crystal  space group  theory  result
C8H6EuNO8  P-1  r2SCAN+rVV10  valence band effective density of states N_v at 300 K 3.6e+20 per cm³; valence-band separation E_v1 − E_v2 within the VBM spin channel 0.01 eV; separation of the valence-band edges of the two spin channels 0.16 eV
Br7 Se1 Ti3  P3  r2SCAN+U+rVV10  valence band effective density of states N_v at 300 K 4.2e+20 per cm³; valence-band separation E_v1 − E_v2 within the VBM spin channel 0.00 eV; separation of the valence-band edges of the two spin channels 0.96 eV
Pu4ZrO10  R-3m  r2SCAN  valence band effective density of states N_v at 300 K 1.8e+20 per cm³; valence-band separation E_v1 − E_v2 within the VBM spin channel 0.30 eV; separation of the valence-band edges of the two spin channels 0.22 eV
europium(III) fluoride (EuF3)  Pnma  r2SCAN  valence band effective density of states N_v at 300 K 9.8e+20 per cm³; valence-band separation E_v1 − E_v2 within the VBM spin channel 0.00 eV; separation of the valence-band edges of the two spin channels 1.13 eV
Cu2InCrO4  P-3m1  r2SCAN+U  valence band effective density of states N_v at 300 K 6.5e+20 per cm³; valence-band separation E_v1 − E_v2 within the VBM spin channel 0.00 eV; separation of the valence-band edges of the two spin channels 0.08 eV
Br12 Fe1 Y7  P-1  r2SCAN+rVV10  valence band effective density of states N_v at 300 K 5.4e+19 per cm³; valence-band separation E_v1 − E_v2 within the VBM spin channel 0.01 eV; separation of the valence-band edges of the two spin channels 0.16 eV
F11 Os2 Sr1  I4/mcm  r2SCAN  valence band effective density of states N_v at 300 K 3e+20 per cm³; valence-band separation E_v1 − E_v2 within the VBM spin channel 0.00 eV; separation of the valence-band edges of the two spin channels 1.06 eV
Ag1 Cl12 Pb5  C2/m  r2SCAN+rVV10  valence band effective density of states N_v at 300 K 1e+21 per cm³; valence-band separation E_v1 − E_v2 within the VBM spin channel 0.21 eV
Br2 Eu2 Se1  P-3m1  r2SCAN+rVV10  valence band effective density of states N_v at 300 K 5.3e+20 per cm³; valence-band separation E_v1 − E_v2 within the VBM spin channel 0.00 eV
gadolinium iodate (Gd(IO3)3)  P21/c  r2SCAN  valence band effective density of states N_v at 300 K 7.6e+19 per cm³; valence-band separation E_v1 − E_v2 within the VBM spin channel 0.03 eV; separation of the valence-band edges of the two spin channels 0.07 eV
RbNaNbCl6  P-31c  r2SCAN+rVV10  valence band effective density of states N_v at 300 K 2e+20 per cm³; valence-band separation E_v1 − E_v2 within the VBM spin channel 0.00 eV; separation of the valence-band edges of the two spin channels 2.59 eV
Ce2 N4 Pu1  Pbam  r2SCAN  valence band effective density of states N_v at 300 K 3e+20 per cm³; valence-band separation E_v1 − E_v2 within the VBM spin channel 0.00 eV; separation of the valence-band edges of the two spin channels 1.01 eV
B15 Gd2 K7 O30 Sr1  R32  r2SCAN  valence band effective density of states N_v at 300 K 4.5e+20 per cm³; valence-band separation E_v1 − E_v2 within the VBM spin channel 0.00 eV; separation of the valence-band edges of the two spin channels 0.18 eV
F3 Li1 V1  R3c  r2SCAN+U  valence band effective density of states N_v at 300 K 5.3e+20 per cm³; valence-band separation E_v1 − E_v2 within the VBM spin channel 0.04 eV
GaRuF6  R-3  r2SCAN  valence band effective density of states N_v at 300 K 3.5e+21 per cm³; valence-band separation E_v1 − E_v2 within the VBM spin channel 0.00 eV; separation of the valence-band edges of the two spin channels 0.42 eV
Gd1 Na9 S12 Si4  C2  r2SCAN  valence band effective density of states N_v at 300 K 3e+20 per cm³; valence-band separation E_v1 − E_v2 within the VBM spin channel 0.16 eV; separation of the valence-band edges of the two spin channels 0.01 eV